Computed values

According to PBEsol + Boltzmann transport with a constant relaxation time, Y2RhSi3 (P6_3/mmc) (cell and coordinates from the r²SCAN meta-GGA) (remark: the same calculation in r2SCAN missed its lab check on Hall coefficients for a constant mean free path) has an ordinary weak-field Hall coefficient at 295 K (negative if electron-like) (field along a) of 3.90 ×10⁻¹⁰ m³/C, an ordinary weak-field Hall coefficient at 295 K (negative if electron-like) (field along c) of 29.4 ×10⁻¹⁰ m³/C and an ordinary weak-field Hall coefficient at 295 K (negative if electron-like) (averaged over directions) of 12.4 ×10⁻¹⁰ m³/C.

According to PBEsol + Boltzmann transport with a constant mean free path, SrIrP (P2_13) (cell and coordinates from the r²SCAN meta-GGA) (remark: the same calculation in r2SCAN missed its lab check) has an ordinary weak-field Hall coefficient at 295 K (negative if electron-like) of 9.97 ×10⁻¹⁰ m³/C.

According to r²SCAN + Boltzmann transport with a constant mean free path, Li2AuGe (F-43m) (cell and coordinates from the r²SCAN meta-GGA) (remark: this method missed its lab check) has an ordinary weak-field Hall coefficient at 295 K (negative if electron-like) of 2.00 ×10⁻¹⁰ m³/C.

At the HSE06 + Boltzmann transport with a constant relaxation time level, Ca5Cu2Cd (I4/mcm) (cell and coordinates from the r²SCAN meta-GGA) (remark: the same calculation in r2SCAN missed its lab check on Hall coefficients for a constant mean free path; a component's sign depends on the scattering that is assumed) shows an ordinary weak-field Hall coefficient at 295 K (negative if electron-like) (field along a) of -5.54 ×10⁻¹⁰ m³/C, an ordinary weak-field Hall coefficient at 295 K (negative if electron-like) (field along c) of -2.87 ×10⁻¹⁰ m³/C and an ordinary weak-field Hall coefficient at 295 K (negative if electron-like) (averaged over directions) of -4.65 ×10⁻¹⁰ m³/C.

At the r²SCAN + Boltzmann transport with a constant relaxation time level, PtPb3Bi (P4_2/mnm) (cell and coordinates from the r²SCAN meta-GGA) (remark: this method missed its lab check on Hall coefficients for a constant mean free path; without dispersion, so weakly bound layers or chains may lie too far apart; the mean Hall coefficient's sign depends on the scattering that is assumed) shows an ordinary weak-field Hall coefficient at 295 K (negative if electron-like) (field along a) of -1.22 ×10⁻¹⁰ m³/C, an ordinary weak-field Hall coefficient at 295 K (negative if electron-like) (field along c) of -2.59 ×10⁻¹⁰ m³/C and an ordinary weak-field Hall coefficient at 295 K (negative if electron-like) (averaged over directions) of -1.67 ×10⁻¹⁰ m³/C.

At the r²SCAN + SOC + Boltzmann transport with a constant mean free path level, ScPdSi (Pnma) (DFT-r2SCAN optimised structure, b_0 < a_0 < c_0) (remark: the same calculation in r2SCAN missed its lab check; so anisotropic that a polycrystal's value can lie far from the mean) shows an ordinary weak-field Hall coefficient at 295 K (negative if electron-like) (field along a) of 3.00 ×10⁻¹⁰ m³/C, an ordinary weak-field Hall coefficient at 295 K (negative if electron-like) (field along b) of 0.976 ×10⁻¹⁰ m³/C, an ordinary weak-field Hall coefficient at 295 K (negative if electron-like) (field along c) of 3.16 ×10⁻¹⁰ m³/C and an ordinary weak-field Hall coefficient at 295 K (negative if electron-like) (averaged over directions) of 2.38 ×10⁻¹⁰ m³/C.

At the r²SCAN + SOC + Boltzmann transport with a constant relaxation time level, Pt5GaP (P4/mmm) (cell and coordinates from the r²SCAN meta-GGA) (remark: the same calculation in r2SCAN missed its lab check on Hall coefficients for a constant mean free path; the lattice has imaginary phonons at 295 K in one or more functionals; a component's sign depends on the scattering that is assumed) shows an ordinary weak-field Hall coefficient at 295 K (negative if electron-like) (field along a) of 9.98 ×10⁻¹⁰ m³/C, an ordinary weak-field Hall coefficient at 295 K (negative if electron-like) (field along c) of 2.17 ×10⁻¹⁰ m³/C and an ordinary weak-field Hall coefficient at 295 K (negative if electron-like) (averaged over directions) of 7.37 ×10⁻¹⁰ m³/C.

According to r²SCAN + SOC + Boltzmann transport with a constant relaxation time, TiRuGe (Ima2) (r2SCAN structure, axes c < a < b) (remark: the same calculation in r2SCAN missed its lab check on Hall coefficients for a constant mean free path; so anisotropic that a polycrystal's value can lie far from the mean) has an ordinary weak-field Hall coefficient at 295 K (negative if electron-like) (field along a) of -6.82 ×10⁻¹⁰ m³/C, an ordinary weak-field Hall coefficient at 295 K (negative if electron-like) (field along b) of 9.29 ×10⁻¹⁰ m³/C, an ordinary weak-field Hall coefficient at 295 K (negative if electron-like) (field along c) of -6.60 ×10⁻¹⁰ m³/C and an ordinary weak-field Hall coefficient at 295 K (negative if electron-like) (averaged over directions) of -1.38 ×10⁻¹⁰ m³/C.

At the LAK + Boltzmann transport with a constant mean free path level, Mo2IrB2 (Pnnm) (r2SCAN cell and atomic positions, with b > a > c) (remark: the same calculation in r2SCAN missed its lab check; the mean Hall coefficient's sign depends on the scattering that is assumed) shows an ordinary weak-field Hall coefficient at 295 K (negative if electron-like) (field along a) of -2.55 ×10⁻¹⁰ m³/C, an ordinary weak-field Hall coefficient at 295 K (negative if electron-like) (field along b) of -1.03 ×10⁻¹⁰ m³/C, an ordinary weak-field Hall coefficient at 295 K (negative if electron-like) (field along c) of 3.90 ×10⁻¹⁰ m³/C and an ordinary weak-field Hall coefficient at 295 K (negative if electron-like) (averaged over directions) of 0.109 ×10⁻¹⁰ m³/C.

According to r²SCAN + SOC + Boltzmann transport with a constant mean free path, BaIrIn2 (Cmcm) (r2SCAN-relaxed structure, a < c < b) (remark: the same calculation in r2SCAN missed its lab check; a component's sign depends on the scattering that is assumed; so anisotropic that a polycrystal's value can lie far from the mean) has an ordinary weak-field Hall coefficient at 295 K (negative if electron-like) (field along a) of 2.10 ×10⁻¹⁰ m³/C, an ordinary weak-field Hall coefficient at 295 K (negative if electron-like) (field along b) of 2.10 ×10⁻¹⁰ m³/C, an ordinary weak-field Hall coefficient at 295 K (negative if electron-like) (field along c) of 2.01 ×10⁻¹⁰ m³/C and an ordinary weak-field Hall coefficient at 295 K (negative if electron-like) (averaged over directions) of 2.07 ×10⁻¹⁰ m³/C.

According to r²SCAN + SOC + Boltzmann transport with a constant relaxation time, BaAu2Sb2 (P21/m) (r2SCAN structure, axes b < a < c) (remark: the same calculation in r2SCAN missed its lab check on Hall coefficients for a constant mean free path; without dispersion, so weakly bound layers or chains may lie too far apart; so anisotropic that a polycrystal's value can lie far from the mean) has an ordinary weak-field Hall coefficient at 295 K (negative if electron-like) (averaged over directions) of 2.22 ×10⁻¹⁰ m³/C.

According to PBEsol + Boltzmann transport with a constant mean free path, Y5Ni2Bi (I4/mcm) (cell and coordinates from the r²SCAN meta-GGA) (remark: the same calculation in r2SCAN missed its lab check) has an ordinary weak-field Hall coefficient at 295 K (negative if electron-like) (field along a) of 2.50 ×10⁻¹⁰ m³/C, an ordinary weak-field Hall coefficient at 295 K (negative if electron-like) (field along c) of -6.38 ×10⁻¹⁰ m³/C and an ordinary weak-field Hall coefficient at 295 K (negative if electron-like) (averaged over directions) of -0.459 ×10⁻¹⁰ m³/C.

At the LAK + Boltzmann transport with a constant mean free path level, Ca2Pd2Cd (Immm) (crystal structure from r²SCAN, cell edges a, b, c in order of increasing length) (remark: the same calculation in r2SCAN missed its lab check) shows an ordinary weak-field Hall coefficient at 295 K (negative if electron-like) (field along a) of -0.087 ×10⁻¹⁰ m³/C, an ordinary weak-field Hall coefficient at 295 K (negative if electron-like) (field along b) of -0.208 ×10⁻¹⁰ m³/C, an ordinary weak-field Hall coefficient at 295 K (negative if electron-like) (field along c) of -0.743 ×10⁻¹⁰ m³/C and an ordinary weak-field Hall coefficient at 295 K (negative if electron-like) (averaged over directions) of -0.346 ×10⁻¹⁰ m³/C.

According to HSE06 + Boltzmann transport with a constant relaxation time, CaPtAl (Pnma) (r2SCAN structure, axes b < a < c) (remark: the same calculation in r2SCAN missed its lab check on Hall coefficients for a constant mean free path; the mean Hall coefficient's sign depends on the scattering that is assumed; so anisotropic that a polycrystal's value can lie far from the mean) has an ordinary weak-field Hall coefficient at 295 K (negative if electron-like) (field along a) of 4.01 ×10⁻¹⁰ m³/C, an ordinary weak-field Hall coefficient at 295 K (negative if electron-like) (field along b) of -0.211 ×10⁻¹⁰ m³/C, an ordinary weak-field Hall coefficient at 295 K (negative if electron-like) (field along c) of 2.75 ×10⁻¹⁰ m³/C and an ordinary weak-field Hall coefficient at 295 K (negative if electron-like) (averaged over directions) of 2.19 ×10⁻¹⁰ m³/C.

At the r²SCAN + Boltzmann transport with a constant mean free path level, YPtIn (P-62m) (cell and coordinates from the r²SCAN meta-GGA) (remark: this method missed its lab check; so anisotropic that a polycrystal's value can lie far from the mean) shows an ordinary weak-field Hall coefficient at 295 K (negative if electron-like) (field along a) of 2.44 ×10⁻¹⁰ m³/C, an ordinary weak-field Hall coefficient at 295 K (negative if electron-like) (field along c) of 9.91 ×10⁻¹⁰ m³/C and an ordinary weak-field Hall coefficient at 295 K (negative if electron-like) (averaged over directions) of 4.93 ×10⁻¹⁰ m³/C.

At the LAK + Boltzmann transport with a constant mean free path level, CaF2-type platinum dialuminide (cell and coordinates from the r²SCAN meta-GGA) (remark: the same calculation in r2SCAN missed its lab check) shows an ordinary weak-field Hall coefficient at 295 K (negative if electron-like) of 0.517 ×10⁻¹⁰ m³/C.

According to LAK + Boltzmann transport with a constant mean free path, Y2Mo3Si4 (P2_1/c) (r2SCAN cell and atomic positions, with b > a > c) (remark: the same calculation in r2SCAN missed its lab check) has an ordinary weak-field Hall coefficient at 295 K (negative if electron-like) (averaged over directions) of -16.6 ×10⁻¹⁰ m³/C.

According to PBEsol + Boltzmann transport with a constant relaxation time, yttrium tritelluride (Cmcm) (r2SCAN-relaxed structure, a < c < b) (remark: the same calculation in r2SCAN missed its lab check on Hall coefficients for a constant mean free path; without dispersion, so weakly bound layers or chains may lie too far apart; so anisotropic that a polycrystal's value can lie far from the mean; numerically unsure, as it hardly conducts in one direction) has an ordinary weak-field Hall coefficient at 295 K (negative if electron-like) (field along a) of -0.584 ×10⁻¹⁰ m³/C, an ordinary weak-field Hall coefficient at 295 K (negative if electron-like) (field along b) of 0.411 ×10⁻¹⁰ m³/C, an ordinary weak-field Hall coefficient at 295 K (negative if electron-like) (field along c) of -7.63 ×10⁻¹⁰ m³/C and an ordinary weak-field Hall coefficient at 295 K (negative if electron-like) (averaged over directions) of -2.60 ×10⁻¹⁰ m³/C.

At the PBEsol + Boltzmann transport with a constant relaxation time level, Hf3Ir5B2 (P4/mbm) (cell and coordinates from the r²SCAN meta-GGA) (remark: the same calculation in r2SCAN missed its lab check on Hall coefficients for a constant mean free path; a component's sign depends on the scattering that is assumed; so anisotropic that a polycrystal's value can lie far from the mean; numerically unsure, as it hardly conducts in one direction) shows an ordinary weak-field Hall coefficient at 295 K (negative if electron-like) (field along a) of 0.129 ×10⁻¹⁰ m³/C, an ordinary weak-field Hall coefficient at 295 K (negative if electron-like) (field along c) of -52.0 ×10⁻¹⁰ m³/C and an ordinary weak-field Hall coefficient at 295 K (negative if electron-like) (averaged over directions) of -17.2 ×10⁻¹⁰ m³/C.

At the LAK + Boltzmann transport with a constant mean free path level, La2Pd2In (P4/mbm) (cell and coordinates from the r²SCAN meta-GGA) (remark: the same calculation in r2SCAN missed its lab check; the mean Hall coefficient's sign depends on the scattering that is assumed) shows an ordinary weak-field Hall coefficient at 295 K (negative if electron-like) (field along a) of 0.796 ×10⁻¹⁰ m³/C, an ordinary weak-field Hall coefficient at 295 K (negative if electron-like) (field along c) of 2.25 ×10⁻¹⁰ m³/C and an ordinary weak-field Hall coefficient at 295 K (negative if electron-like) (averaged over directions) of 1.28 ×10⁻¹⁰ m³/C.

According to LAK + Boltzmann transport with a constant mean free path, MoCo2B4 (Immm) (crystal structure from r²SCAN, cell edges a, b, c in order of increasing length) (remark: the same calculation in r2SCAN missed its lab check; a component's sign depends on the scattering that is assumed) has an ordinary weak-field Hall coefficient at 295 K (negative if electron-like) (field along a) of -0.974 ×10⁻¹⁰ m³/C, an ordinary weak-field Hall coefficient at 295 K (negative if electron-like) (field along b) of -2.19 ×10⁻¹⁰ m³/C, an ordinary weak-field Hall coefficient at 295 K (negative if electron-like) (field along c) of -0.913 ×10⁻¹⁰ m³/C and an ordinary weak-field Hall coefficient at 295 K (negative if electron-like) (averaged over directions) of -1.36 ×10⁻¹⁰ m³/C.

At the HSE06 + Boltzmann transport with a constant mean free path level, Zr5Sn4 (P6_3/mcm) (cell and coordinates from the r²SCAN meta-GGA) (remark: the same calculation in r2SCAN missed its lab check; so anisotropic that a polycrystal's value can lie far from the mean) shows an ordinary weak-field Hall coefficient at 295 K (negative if electron-like) (field along a) of 1.14 ×10⁻¹⁰ m³/C, an ordinary weak-field Hall coefficient at 295 K (negative if electron-like) (field along c) of 4.17 ×10⁻¹⁰ m³/C and an ordinary weak-field Hall coefficient at 295 K (negative if electron-like) (averaged over directions) of 2.15 ×10⁻¹⁰ m³/C.

According to r²SCAN + SOC + Boltzmann transport with a constant mean free path, L12 Mg3In (Pm-3m) (r2SCAN structure) (remark: the same calculation in r2SCAN missed its lab check; the mean Hall coefficient's sign depends on the scattering that is assumed) has an ordinary weak-field Hall coefficient at 295 K (negative if electron-like) of 0.037 ×10⁻¹⁰ m³/C.

At the r²SCAN + Boltzmann transport with a constant mean free path level, SrHg (Pm-3m) (r2SCAN structure) (remark: this method missed its lab check; the bands' parts of the mean Hall coefficient nearly cancel, so unequal scattering could change even its sign) shows an ordinary weak-field Hall coefficient at 295 K (negative if electron-like) of 0.485 ×10⁻¹⁰ m³/C.

According to r²SCAN + SOC + Boltzmann transport with a constant mean free path, L12 Pt3Ga (cell and coordinates from the r²SCAN meta-GGA) (remark: the same calculation in r2SCAN missed its lab check; the lattice has imaginary phonons at 295 K in one or more functionals) has an ordinary weak-field Hall coefficient at 295 K (negative if electron-like) of 1.57 ×10⁻¹⁰ m³/C.

At the RPBE + Boltzmann transport with electron-phonon scattering level, L12 Pt3In (Pm-3m) (remark: the same calculation in r2SCAN missed its lab check on Hall coefficients for a constant mean free path) shows an ordinary weak-field Hall coefficient at 295 K (negative if electron-like) of 3.81 ×10⁻¹⁰ m³/C and a phonon-limited Hall mobility at 295 K of 16 cm²/(V s).

According to r²SCAN + SOC + Boltzmann transport with a constant relaxation time, ZrPdSb (Pnma) (r2SCAN structure, axes b < a < c) (remark: the same calculation in r2SCAN missed its lab check on Hall coefficients for a constant mean free path) has an ordinary weak-field Hall coefficient at 295 K (negative if electron-like) (field along a) of 10.8 ×10⁻¹⁰ m³/C, an ordinary weak-field Hall coefficient at 295 K (negative if electron-like) (field along b) of 3.08 ×10⁻¹⁰ m³/C, an ordinary weak-field Hall coefficient at 295 K (negative if electron-like) (field along c) of 6.60 ×10⁻¹⁰ m³/C and an ordinary weak-field Hall coefficient at 295 K (negative if electron-like) (averaged over directions) of 6.84 ×10⁻¹⁰ m³/C.

According to HSE06 + Boltzmann transport with a constant relaxation time, SrPdCd2 (Cmcm) (r2SCAN-relaxed structure, a < c < b) (remark: the same calculation in r2SCAN missed its lab check on Hall coefficients for a constant mean free path; the mean Hall coefficient's sign depends on the scattering that is assumed; so anisotropic that a polycrystal's value can lie far from the mean) has an ordinary weak-field Hall coefficient at 295 K (negative if electron-like) (field along a) of -1.36 ×10⁻¹⁰ m³/C, an ordinary weak-field Hall coefficient at 295 K (negative if electron-like) (field along b) of 1.15 ×10⁻¹⁰ m³/C, an ordinary weak-field Hall coefficient at 295 K (negative if electron-like) (field along c) of 2.20 ×10⁻¹⁰ m³/C and an ordinary weak-field Hall coefficient at 295 K (negative if electron-like) (averaged over directions) of 0.666 ×10⁻¹⁰ m³/C.

According to HSE06 + Boltzmann transport with a constant mean free path, Ti2InN MAX phase (cell and coordinates from the r²SCAN meta-GGA) (remark: the same calculation in r2SCAN missed its lab check) has an ordinary weak-field Hall coefficient at 295 K (negative if electron-like) (field along a) of -3.35 ×10⁻¹⁰ m³/C, an ordinary weak-field Hall coefficient at 295 K (negative if electron-like) (field along c) of -4.53 ×10⁻¹⁰ m³/C and an ordinary weak-field Hall coefficient at 295 K (negative if electron-like) (averaged over directions) of -3.74 ×10⁻¹⁰ m³/C.

According to r²SCAN + SOC + Boltzmann transport with a constant relaxation time, SrPt2As2 (P2_1/c) (r²SCAN geometry, b < c < a setting) (remark: the same calculation in r2SCAN missed its lab check on Hall coefficients for a constant mean free path; a component's sign depends on the scattering that is assumed; so anisotropic that a polycrystal's value can lie far from the mean) has an ordinary weak-field Hall coefficient at 295 K (negative if electron-like) (averaged over directions) of 7.29 ×10⁻¹⁰ m³/C.

At the HSE06 + Boltzmann transport with a constant mean free path level, Lu2MgGe2 (P4/mbm) (cell and coordinates from the r²SCAN meta-GGA) (remark: the same calculation in r2SCAN missed its lab check) shows an ordinary weak-field Hall coefficient at 295 K (negative if electron-like) (field along a) of -2.77 ×10⁻¹⁰ m³/C, an ordinary weak-field Hall coefficient at 295 K (negative if electron-like) (field along c) of 16.1 ×10⁻¹⁰ m³/C and an ordinary weak-field Hall coefficient at 295 K (negative if electron-like) (averaged over directions) of 3.52 ×10⁻¹⁰ m³/C.

According to PBEsol + Boltzmann transport with a constant mean free path, SrHgSn (P63mc) (r2SCAN structure) (remark: the same calculation in r2SCAN missed its lab check) has an ordinary weak-field Hall coefficient at 295 K (negative if electron-like) (field along a) of -50.6 ×10⁻¹⁰ m³/C, an ordinary weak-field Hall coefficient at 295 K (negative if electron-like) (field along c) of -50.1 ×10⁻¹⁰ m³/C and an ordinary weak-field Hall coefficient at 295 K (negative if electron-like) (averaged over directions) of -50.4 ×10⁻¹⁰ m³/C.